First-principles data

baddeleyite-type HfO₂, Li-Y pair (Liᵢ–Y_Hf), charge -1, spin 1/2, about C1 symmetry, nucleus: O with 4 Hf at 2.11 to 2.25 Å, 2.14 Å from the atom with the most spin by DD-PBE0 on HSE06 geometries (remark: this charge is never the stable one) → ¹⁷O Fermi contact term -3.61 MHz, ¹⁷O anisotropic HFCC A_aniso (A∥ = A_iso + 2A_aniso) -6.98 MHz, ¹⁷O NQCC -0.67 MHz, local spin population from Voronoi analysis 0.088 electrons
sapphire (Al₂O₃), Zn-Ga pair (Zn_Al–Ga_Al), charge +1, spin 1, about C1 symmetry, nucleus: O with 2 Al at 1.85 to 1.94 Å, 1 Zn at 1.92 Å and 1 Ga at 2.08 Å, 2.86 Å from the atom with the most spin by r2SCAN on HSE06 geometries (remark: HSE06, which gave the structure, may spread the hole too far; in a test radical the isotropic part was over 25% off the all-electron value) → ¹⁷O Fermi contact term -14.5 MHz, ¹⁷O anisotropic HFCC A_aniso (A∥ = A_iso + 2A_aniso) -15.4 MHz
m-ZrO₂, Nb-Mg pair (Nb_Zr–Mg_Zr), charge -2, spin 1/2, about C1 symmetry, nucleus: O with 3 Zr at 2.13 to 2.27 Å and 1 Nb at 2.19 Å, 2.19 Å from the atom with the most spin by HSE06 hybrid DFT → ¹⁷O Fermi contact term 0.82 MHz, ¹⁷O anisotropic HFCC A_aniso (A∥ = A_iso + 2A_aniso) -3.07 MHz, local spin population from Voronoi analysis 0.028 electrons, site-projected net spin of p character (PAW sphere) 0.005 electrons